{"formula": "bare AlN(10-10)", "case": "ordered monolayer of the phosphonic acid C4H11O3P (R-PO(OH)2 → RPO3H* + H*, R = butyl, H* on a surface anion), 4.32 molecules per nm², 2 per cell", "xc": "rev-vdW-DF2", "remark": "protons moved, so the layer isn't quite the equation's product; the molecules pull a cation off the surface, and may etch it", "number of gauche torsions along the tails, N_g [per cell]": 0, "average number of molecule–surface bonds [per molecule]": 3, "average O(molecule)–Al(surface) bond distance [Å]": 1.84}
{"formula": "diamond cubic Si", "sg": "Fd-3m", "case": "Bi on Si's site next to S on Si's site, charge 0, spin 1/2, about Cs symmetry, nucleus: Bi with 3 Si at 2.62 Å, part of the defect, 3.82 Å from the atom with the most spin", "xc": "r2SCAN on HSE06 geometries", "remark": "probably depends on the cell's size; rough, as it's sensitive to the k-mesh; the isotropic part lacks core polarization", "isotropic ²⁰⁹Bi hyperfine coupling a [MHz]": 476, "b for ²⁰⁹Bi (A∥ = a + 2b) [MHz]": 1.86}
{"formula": "gallium mononitride", "case": "Ga-site Li neighboring Ga-site In, charge -2, Cs symmetry, local vibrational mode: the 7th highest of 9, in a phonon gap", "xc": "r2SCAN", "remark": "its lab check passed, but had no case like this", "harmonic isotope shift for ⁷Li → ⁶Li substitution at the defect Li site [cm⁻¹]": 9.1, "harmonic ¹⁴N → ¹⁵N isotope shift for an N atom 2.03 Å from the defect Li atom [cm⁻¹]": -3.6}
{"formula": "pseudomorphic Al0.25Ga0.75As on GaAs(001)", "case": "Al atom (bonded to 1 H at 1.70 Å and 4 As at 2.44 to 2.76 Å; bonded to the added H; 3.9 Å into the Al0.25Ga0.75As from the interface) at interstitial H (charge -1; 4.8 Å into the Al0.25Ga0.75As from the interface) in a stack", "xc": "HSE06 ΔSCF", "remark": "atoms' shifts narrowly missed their lab check; one small model of the interface; the alloy is an ordered stand-in; the frozen core made Al's shifts 12% off in test molecules", "Al 2p CLS vs. the mean BE in the defect-free Al₀.₂₅Ga₀.₇₅As interior [eV]": -0.74}
{"formula": "In₃AlAs₄ (indium aluminum arsenide)", "sg": "P4̄3m, no. 215", "case": "In-site vanadium, an ordered alloy", "xc": "DD-RSH-CAM", "remark": "spin-orbit coupling matters here, and is left out; less sure for a partly filled d or f shell; this method missed its lab check", "transition level ε(0/-) measured from the VBM [eV]": 1.00, "transition level ε(0/-) measured down from the CBM [eV]": 0.15}
{"formula": "splitting of CH₂CHCH₂* into CH₂CHCH* and H* on Si-terminated RhSi(011) in the MnP structure type, indexed with b < a < c, precovered by 10.1 Si per square nanometre", "case": "1.58 nm² cell", "xc": "harmonic transition-state theory on RPBE//rev-vdW-DF2", "remark": "the surface itself rearranges; an adsorbed state may be short-lived; the search may have missed a lower arrangement of the layer", "log10(k_f/s⁻¹) at 200 °C": -4.2, "log10(k_f/s⁻¹) at 300 °C": -1.1, "log10(k_f/s⁻¹) at 400 °C": 1.1}
{"formula": "the second transition state in the aqueous oxidation of the Si-Ge bond of SiH3-GeH3 (a cluster model of SiGe) by H2O2 with HF", "case": "3 further explicit waters, etchant at 1 mol/L, its parts already together, multistep oxidation; at this point: Ge-O forms, Si-Ge breaks, O-O breaks and 2 H transfers", "xc": "B3LYP-D4/C-PCM", "silicon–germanium separation along the bond to the leaving group [Å]": 2.495, "magnitude of the unstable-mode frequency [cm⁻¹]": 526}
{"formula": "reaction Sc(Me-amd)3* → Sc(Me-amd)2* + Me-amd* on Al/Sc-terminated Al3Sc(111) precovered with 2.0 Me-amd per nm²", "case": "2.03 nm² cell, Me-amd: N,N'-dimethylacetamidinate", "xc": "harmonic transition-state theory on rev-vdW-DF2", "remark": "this method missed its lab check on clean surfaces' barriers; the layer rearranges into a higher form than its reference, and a lower one may exist; may be too fast, as any rise to the separated fragments isn't counted", "log10(k_f/s⁻¹) at 200 °C": -2.1, "log10(k_f/s⁻¹) at 300 °C": -0.3, "log10(k_f/s⁻¹) at 400 °C": 1.0}
{"formula": "hydroxylated α-Al₂O₃(11̄02) (terminal OH: 4.1 per nm², bridging OH: 4.1 per nm²)", "case": "ordered monolayer of the aminosilane C12H29NSi (O-H* + R-SiMe2(NMe2) → O-SiMe2R* + HNMe2, R = octyl), 2.05 molecules per nm², 1 per cell", "xc": "rev-vdW-DF2", "remark": "this kind of calculation missed its lab check", "film thickness from the topmost atom of the uncoated substrate to the topmost atom of the monolayer, ignoring hydrogen [Å]": 5.9}
{"formula": "cubic yttrium sesquioxide", "sg": "Ia3̄, no. 206", "case": "O-site N neighboring Y-site Al, in its lowest form at each charge", "xc": "HSE06", "remark": "not checked against measurements", "transition level ε(0/-) measured from the VBM [eV]": 2.79, "shift per unit pressure of the (0/-1) defect level measured from the valence band edge, E_T − E_V [meV/GPa]": 2, "rate of change with pressure of E_C − E_T for the (0/-1) level [meV/GPa]": 27}
{"formula": "aqueous conversion of [GaI2(H2O)4]⁺ (octahedral, singlet) to [GaI2(H2O)2]⁺ (tetrahedral, singlet)", "case": "balanced by liquid water", "xc": "ωB97M-V/SMD//B3LYP-D4 with no outer waters", "remark": "not checked against measurements", "standard Gibbs energy change at 25 °C [kJ/mol]": 6.9}
{"formula": "low-cristobalite SiO₂(101) (single-silanol coverage: 4.9 nm⁻²)", "case": "band of the N-H stretch of hydrogen-bonded NH2 bonded to Mo (one mode per cell) at the reacting site after the step O-MoOCl3* + NH3 → O-MoOCl2(NH2)* + HCl (earlier: MoOCl4 binds at O-H and loses Cl as HCl), 1.6 nm² cell", "xc": "PBEsol", "remark": "not checked against measurements; the product may have lower forms", "IR intensity per cell from the dynamic dipole normal to the surface [km/mol]": 69}
{"formula": "SiH₂I₂ + GeH₃ → SiH₂I + GeH₃I (abstraction, gas phase)", "xc": "ωB97X-D3(BJ)", "new Ge–I bond length in the second product [Å]": 2.49, "Mayer bond order of the new Ge-I bond in the second product": 1.04, "Hirshfeld atomic charge of Ge in the second reaction product [e]": 0.27}
{"formula": "3C-carborundum", "case": "C-site B neighboring C-site B, 3C polytype, charge +1, spin 1/2, about Cs symmetry", "xc": "PBEsol on HSE06 geometries", "remark": "probably depends on the cell's size", "spin population summed over all B atoms [electrons]": 0.17, "spin population summed over all C atoms [electrons]": 0.67, "spin population summed over all Si atoms [electrons]": 0.16}
{"formula": "shorted capacitor of tetragonal (P4mm) PbTiO3 (001) between Ru(0001) electrodes", "case": "11 cation planes thick, ending in TiO2, hcp Ru strained to fit the film, abrupt single-domain model, at the interface that the polarization points toward", "xc": "r2SCAN+rVV10", "remark": "not checked against measurements", "number of contacts per unit area between film O and electrode Ru atoms [per nm²]": 8.0, "shortest O(film)–Ru(electrode) distance [Å]": 2.16, "⟨d⟩ of O(film)–Ru(electrode) contacts [Å]": 2.24, "number of contacts per unit area between film Ti and electrode Ru atoms [per nm²]": 29.2, "shortest Ti(film)–Ru(electrode) distance [Å]": 2.40, "⟨d⟩ of Ti(film)–Ru(electrode) contacts [Å]": 2.99}
{"formula": "amorphous In-Ga mixed oxide with a molar In-to-Ga ratio of 3:1", "case": "O atom (neighbours In at 2.03 Å (which has 4 O), In at 2.11 Å (5 O), In at 2.13 Å (6 O); 3.08 Å from the defect) at an O vacancy (charge +2; the missing O was bonded to 2 In and 1 Ga; nearest metals Ga at 2.0 Å, In at 2.5 Å, In at 3.0 Å, In at 3.2 Å and Ga at 3.4 Å), 1 eV broadening, energy scale calibrated to ZnO's measured peak", "xc": "r2SCAN with half a core hole", "remark": "such values missed their lab check; a learned potential made the glass; includes a lasting rearrangement of the glass", "O K-edge absorption onset at a cross section of 0.25 Mb [eV]": 530.93, "O K-edge XAS intensity-weighted average energy (IWAE, 528–548 eV) [eV]": 538.50, "O K-edge NEXAFS peak position (1st of 4) [eV]": 532.9, "O K-edge NEXAFS peak energy (2nd peak out of 4) [eV]": 536.2, "position of the 3rd of 4 oxygen K-edge X-ray absorption peaks [eV]": 539.1, "oxygen K-edge absorption peak energy (4th of 4 peaks) [eV]": 544.0}
{"formula": "porous carbon-doped oxide (SiCOH) with a methyl-to-silicon ratio of 2:3 (Si₂₇C₁₈O₄₅H₅₄ supercell)", "case": "one NO molecule", "xc": "r2SCAN+rVV10", "remark": "not checked against measurements; the glass is a bond-switching model; the search can miss sites where the gas takes an electron or reacts", "solution energy E_sol at the lowest-energy site (gas-phase reference, negative = bound, median over 5 simulation cells) [eV]": -0.25, "E_sol + ΔZPE (lowest-energy site, free-gas reference, negative if bound, median of 5 cells) [eV]": -0.23}
{"formula": "monoclinic zirconium(IV) oxide", "case": "Zr-site Sc neighboring O-site Cl, charge -1, spin 1/2, on the O site with 3 Zr at a mean 2.09 Å, about C1 symmetry, nucleus: Cl with 1 Sc at 2.40 Å, 2 Zr at 2.44 to 2.56 Å and 3 O at 2.69 to 2.74 Å, part of the defect, 2.44 Å from the atom with the most spin", "xc": "r2SCAN on HSE06 geometries", "remark": "the isotropic part lacks core polarization; in a test radical the isotropic part was over 25% off the all-electron value", "isotropic hyperfine parameter A_iso of chlorine-35 [MHz]": -1.39, "anisotropic HFCC b for ³⁵Cl (A∥ = a_iso + 2b) [MHz]": 0.35}
{"formula": "β phase of the clean GaAs(001)-c(4×4) surface", "case": "reaction AsH2C(CH3)3(g) → AsHC(CH3)3* + H* (dissociative adsorption) at the two atoms of one dimer (bare As and bare As), the dimer is the middle one of its block, 1.28 nm² cell", "xc": "r2SCAN+rVV10", "remark": "this method missed its lab check on barriers; other bonds change too", "energy barrier of the reverse step [eV]": 0.78}
{"formula": "near-interface Zn_Si in an a-SiO₂/a-InGaZnO₄ stack", "case": "2.1 Å into the amorphous SiO2 from interface 2, at a site bonded to 4 O", "xc": "HISS", "remark": "one site in one model; includes a wider rearrangement of the stack; involves a charge at which the stack's own anions bond to each other; not converged with the cell's size; the same calculation in HSE06 missed its lab check", "Fermi level above the amorphous InGaZnO₄ VBM at which charge states 0 and -2 have equal formation energy [eV]": 2.37}
{"formula": "H₃PO₄-mediated Si–N bond cleavage in the Si(NH₂)₃-NH₂ cluster model of SiN_x in water", "case": "4 further explicit waters, etchant at 1 mol/L, associative path", "xc": "PBE0-D3(BJ)/SMD//B3LYP-D4", "remark": "this method missed its lab check; in ωB97M-V/SMD it lies below a neighboring minimum, so is no barrier from that side", "ΔG(separated reactants → H-transfer TS3) at 25 °C [kJ/mol]": -80.7}
{"formula": "bixbyite diindium trioxide", "case": "H interstitial neighboring O-site N, net spin 1 μB at charge +3 and 0 μB at charge +2, in a metastable form at charge +3", "xc": "HISS + one-dimensional multiphonon theory with HSE06 coupling", "remark": "it has rearranged away from the named sites; one charge is never the lowest (negative U); the pair isn't bound at some charges; one vibration describes it poorly; other routes probably dominate; depends on where the coupling is taken; such values missed their lab check badly, and real capture can be far faster", "σ_n(T = 300 K) for direct multiphonon capture of an electron at a defect of charge +3 [cm²]": 3e-17}
{"formula": "V_O defect in the interface region of HfO₂ on GaAs(110)", "case": "0.8 Å into the amorphous HfO2 from interface 1, the upper (110) face of GaAs against HfO2, at a site bonded to 1 Ga + 2 Hf", "xc": "r2SCAN", "remark": "one site in one model; one charge is only metastable; the same calculation in HSE06 missed its lab check", "thermodynamic charge transition level ε(+1/0) referenced to the GaAs valence band maximum [eV]": -0.48}
{"formula": "loss of one I atom from adsorbed SiFI to the surface, forming SiF* and I*, on Si-terminated Mo₅Si₃(110)", "xc": "r2SCAN+rVV10//rev-vdW-DF2", "remark": "not checked against measurements", "reaction energy for separately adsorbed reactants and products [eV]": -0.59}